First-principles data

1. two-atom system of uncharged K and Zr in free space, state: lowest found, energy reference: free atoms: scalar-relativistic MP2 (remark: not checked against measurements) interaction energy (1.5 Å apart) 20.45 eV, interaction energy (1.6 Å apart) 14.18 eV, interaction energy (1.8 Å apart) 6.805 eV, interaction energy (2 Å apart) 3.307 eV, interaction energy (2.2 Å apart) 1.635 eV, interaction energy (2.4 Å apart) 0.807 eV